First-principles data

| Crystal | Space group | Case | Method | Remark | Result |
|---|---|---|---|---|---|
| hexagonal Co3Ge2 | P-6m2 | - | DFT (PBE) | - | density of states N(E) averaged over approximately E_F ± 0.2 eV 0.902 states/eV per atom; DOS spin polarization near E_F -32.11 %; maximum atom-resolved spin moment 0.909 μ_B |
| cubic indium metal | Im-3m | (110) surface plane, 7.9 Å thin film | DFT (PBEsol) | doubtful | density of states N(E) averaged over approximately E_F ± 0.2 eV 0.451 states/eV per atom |
| orthorhombic VHfSi4 | Amm2 | (010) surface plane, 5.4 Å thin film | DFT (PBE) | - | density of states N(E) averaged over approximately E_F ± 0.2 eV 0.738 states/eV per atom |
| orthorhombic VTiSi2 | Immm | (100) surface plane, 5.1 Å thin film | RPBE | - | density of states N(E) averaged over approximately E_F ± 0.2 eV 0.741 states/eV per atom |